Computed values

Crystal & Space group & Theory & E_f [eV atom⁻¹] \\
\hline
tetragonal CaNi2B2 & I4/mmm & r2SCAN+rVV10 & -0.29 \\
orthorhombic Ra5Ac & Cmmm & r²SCAN & 0.07 \\
rhombohedral Zr2CO & R-3m & r²SCAN & -1.97 \\
hexagonal BaTl2Bi2 & P6_3/mmc & r2SCAN+rVV10 & -0.35 \\